| Crystal | Symmetry | Case | Method | Result |
|---|---|---|---|---|
| hexagonal WC | - | W-site Mn (Mn_W), 1 out of 18 | PBEsol+DMFT | largest long-lived d-shell local moment in the paramagnetic state 0.091 μB; max. instantaneous d moment 1.898 μB |
| ScCoBN | P4/nmm | - | PBEsol+DMFT | largest long-lived d-shell local moment in the paramagnetic state 0.123 μB; max. instantaneous d moment 1.407 μB |
| Cs2MoCl4I2 | I4/mmm, #139 | - | PBEsol+DMFT | largest long-lived d-shell local moment in the paramagnetic state 1.912 μB; max. instantaneous d moment 2.325 μB |
| Ta5Pd | P-1, #2 | - | PBEsol+DMFT | largest long-lived d-shell local moment in the paramagnetic state 0.000 μB; max. instantaneous d moment 0.866 μB; quasi-particle mass in units of the bare band mass 1.005 |